Calculated properties

| Formula | Space group | Case | Theory | Remark | Specific surface energy [J m-2] |
|---|---|---|---|---|---|
| AlInN2 | P4/mmm | (110) surface, 8.8 Å film | revTPSS | doubtful: it includes the strain energy of another functional's geometry | 0.68 |
| rock-salt silver monochloride | No. 225 | (110) face, 9.6 Å film | PET-OMAD-S+D3(BJ) (machine-learned potential) | - | 0.70 |
| GeSb2Se2Te2 | No. 166 | (10-11) face, 7.1 Å film | MACE-MPA-0 (machine-learned potential) | - | 0.11 |
| intermetallic NbPt2 | No. 71 | (010) face, 9.9 Å film | PBE | - | 2.71 |